underdense amorphous InGaZnO₄ of density 4.75 g/cm³, In atom (bonded to 6 O; 2.97 Å from the defect) at interstitial H (charge +1; as a hydroxyl; nearest metals Zn at 2.4 Å, Ga at 2.5 Å, Ga at 2.6 Å, In at 2.8 Å and In at 3.0 Å)
functional: LAK on r2SCAN geometries
remark: such values missed their lab check, which had only other elements; a learned potential made the glass; includes a lasting rearrangement of the glass; the sign means little, as η is near 1
QCC C_Q for In-115: 238 MHz

amorphous In-Ga-Zn-O (In:Ga:Zn = 2:1:3), In atom (bonded to 4 O and 1 H; to 5 O without the defect; 1.79 Å from the defect) at an O vacancy holding one H (charge -1; as H on metal; the missing O was bonded to 2 In and 2 Zn; nearest metals Zn at 1.9 Å, In at 1.9 Å, Zn at 2.3 Å, In at 2.6 Å and Zn at 3.7 Å)
functional: HSE06 on r2SCAN geometries
remark: such values missed their lab check, which had only other elements; a learned potential made the glass; it may ionize in a larger cell; metals trap two of the electrons, and in HSE06 such forms are almost never as stable as charge +1
QCC C_Q for In-115: -259 MHz

amorphous In-Ga-Zn oxide (In:Ga:Zn = 2:1:1), In atom (bonded to 6 O; to 5 O without the defect; 3.03 Å from the defect) at interstitial H (charge -1; as a hydroxyl; nearest metals Ga at 2.4 Å, In at 2.7 Å, In at 2.7 Å, In at 2.8 Å and In at 2.8 Å)
functional: LAK on r2SCAN geometries
remark: such values missed their lab check, which had only other elements; a learned potential made the glass; metals trap two of the electrons, and in HSE06 such forms are almost never as stable as charge +1
QCC C_Q for In-115: -317 MHz

amorphous In-Ga-Zn oxide (In:Ga:Zn = 3:1:1), In atom (bonded to 6 O at 2.06 to 2.51 Å), defect-free, quenched sample 2
functional: r2SCAN with semicore states
remark: such values missed their lab check, which had only other elements; a learned potential made the glass
QCC C_Q for In-115: -292 MHz

amorphous In-Ga-Zn-O (In:Ga:Zn = 10:1:1), In atom (bonded to 6 O; 3.34 Å from the defect) at an O vacancy holding one H (charge -1; as H on metal; the missing O was bonded to 3 In; nearest metals In at 2.1 Å, In at 2.2 Å, In at 2.3 Å, In at 2.6 Å and In at 3.6 Å)
functional: DFT (r2SCAN)
remark: such values missed their lab check, which had only other elements; a learned potential made the glass; it may ionize in a larger cell; metals trap two of the electrons, and in HSE06 such forms are almost never as stable as charge +1; the sign means little, as η is near 1
QCC C_Q for In-115: 122 MHz
EFG asymmetry parameter η: 0.99

amorphous In-Ga-Zn-O (In:Ga:Zn = 4:1:1), In atom (bonded to 6 O at 2.08 to 2.41 Å), no defects, quench #3
functional: r2SCAN with semicore states
remark: such values missed their lab check, which had only other elements; a learned potential made the glass
QCC C_Q for In-115: -131 MHz

amorphous In2O3, In atom (bonded to 5 O and 1 H; to 5 O without the defect; 2.26 Å from the defect) at interstitial H (charge -1; as H on metal; nearest metals In at 1.8 Å, In at 2.3 Å, In at 2.5 Å, In at 2.5 Å and In at 3.2 Å)
functional: DFT (r2SCAN)
remark: such values missed their lab check, which had only other elements; a learned potential made the glass; usually not the lowest form at this charge
QCC C_Q for In-115: 280 MHz
EFG asymmetry parameter η: 0.78

amorphous In-Ga-Zn-O (In:Ga:Zn = 2:2:1), In atom (bonded to 5 O at 2.09 to 2.24 Å), no defects, quench #4
functional: r2SCAN with semicore states
remark: such values missed their lab check, which had only other elements; a learned potential made the glass
QCC C_Q for In-115: 272 MHz

amorphous InGaO_x (In/Ga = 3/1), In atom (bonded to 6 O; 3.64 Å from the defect) at interstitial H (charge +1; as a hydroxyl; nearest metals Ga at 2.5 Å, In at 2.7 Å, Ga at 2.9 Å, Ga at 3.2 Å and In at 3.2 Å)
functional: LAK on r2SCAN geometries
remark: such values missed their lab check, which had only other elements; a learned potential made the glass
QCC C_Q for In-115: 122 MHz

amorphous In-Ga-Zn oxide (In:Ga:Zn = 5:1:3), In atom (bonded to 5 O; 2.73 Å from the defect) at interstitial H (charge +1; as a hydroxyl; nearest metals In at 2.6 Å, Zn at 2.6 Å, In at 2.6 Å, In at 2.6 Å and In at 2.7 Å)
functional: HSE06 on r2SCAN geometries
remark: such values missed their lab check, which had only other elements; a learned potential made the glass
QCC C_Q for In-115: 212 MHz

amorphous In-Zn oxide (In:Zn = 1:1), In atom (bonded to 6 O; 3.81 Å from the defect) at interstitial H (charge -1; as H on metal; nearest metals In at 1.7 Å, In at 1.9 Å, In at 2.7 Å, In at 2.8 Å and In at 3.4 Å)
functional: LAK on r2SCAN geometries
remark: such values missed their lab check, which had only other elements; a learned potential made the glass; usually not the lowest form at this charge
QCC C_Q for In-115: 241 MHz

amorphous InZnO_x (In/Zn = 2/1), In atom (bonded to 4 O; to 5 O without the defect; 2.40 Å from the defect) at an O vacancy (charge 0; the missing O was bonded to 2 In and 2 Zn; nearest metals In at 1.7 Å, Zn at 2.2 Å, In at 2.4 Å, Zn at 2.6 Å and Zn at 3.3 Å)
functional: HSE06 on r2SCAN geometries
remark: such values missed their lab check, which had only other elements; a learned potential made the glass
QCC C_Q for In-115: 271 MHz

amorphous InGaO_x (In/Ga = 1/1), In atom (bonded to 5 O; 3.05 Å from the defect) at an O vacancy (charge 0; the missing O was bonded to 3 Ga; nearest metals Ga at 1.5 Å, Ga at 1.7 Å, Ga at 2.5 Å, In at 3.0 Å and Ga at 3.3 Å)
functional: LAK on r2SCAN geometries
remark: such values missed their lab check, which had only other elements; a learned potential made the glass
QCC C_Q for In-115: 262 MHz

amorphous In-Ga-Zn-O (In:Ga:Zn = 3:1:2), In atom (bonded to 6 O at 2.18 to 2.30 Å), no defects, quench #2
functional: HSE06 on r2SCAN geometries
remark: such values missed their lab check, which had only other elements; a learned potential made the glass
QCC C_Q for In-115: -71 MHz

amorphous In-Ga-Zn-O (In:Ga:Zn = 4:2:3), In atom (bonded to 5 O and 1 H; to 6 O without the defect; 2.01 Å from the defect) at interstitial H (charge -1; as H on metal; nearest metals In at 2.0 Å, In at 2.0 Å, In at 2.3 Å, Zn at 3.0 Å and Zn at 3.0 Å)
functional: HSE06 on r2SCAN geometries
remark: such values missed their lab check, which had only other elements; a learned potential made the glass; usually not the lowest form at this charge; includes a lasting rearrangement of the glass; the sign means little, as η is near 1
QCC C_Q for In-115: 233 MHz

amorphous In-Ga-Zn oxide (In:Ga:Zn = 1:1:4), In atom (bonded to 5 O; 3.17 Å from the defect) at interstitial H (charge -1; as a hydroxyl; nearest metals Zn at 2.4 Å, Zn at 2.5 Å, Ga at 2.5 Å, Ga at 2.8 Å and In at 3.2 Å)
functional: HSE06 on r2SCAN geometries
remark: such values missed their lab check, which had only other elements; a learned potential made the glass; it may ionize in a larger cell; metals trap two of the electrons, and in HSE06 such forms are almost never as stable as charge +1; includes a lasting rearrangement of the glass
QCC C_Q for In-115: 164 MHz